DFT results

rock-salt GaN (space group Fm-3m)
functional: r²SCANh
calculated Eg: 1.95 eV
expt.: GaN (P63mc): band gap 3.4 eV (bulk)